Simulation summary

We ran r2SCAN meta-GGA on La2TaNbO8 in P2 and found that its volume is 13.8 Å³/atom.